Computed values

r2SCAN+rVV10//rev-vdW-DF2 gives the reaction 3/2 Zn(C2H5)2(g) + RuOF4(g) → Ru(s) + 3/2 ZnF2(g) + 1/2 CF2O(g) + 5/2 C2H6(g) + 1/2 CO(g) (remark: this method missed its lab check, putting depositions too far uphill) a ΔE_elec of reaction of -5.29 eV, a Gibbs free energy change at 200 °C for gaseous reactants and products each at 1 bar of -6.79 eV, a Gibbs free energy change at 300 °C for gaseous reactants and products each at 1 bar of -7.09 eV and a Gibbs free energy change at 400 °C for gaseous reactants and products each at 1 bar of -7.39 eV.
RPBE//rev-vdW-DF2 gives the reaction MoF6(g) + 3 H2O(g) → Mo(s) + 3/2 O2(g) + 6 HF(g) (remark: this method missed its lab check, putting depositions too far uphill) a ΔE_elec of reaction of 8.22 eV, a Gibbs free energy change at 200 °C for gaseous reactants and products each at 1 bar of 5.71 eV, a Gibbs free energy change at 300 °C for gaseous reactants and products each at 1 bar of 5.23 eV and a Gibbs free energy change at 400 °C for gaseous reactants and products each at 1 bar of 4.74 eV.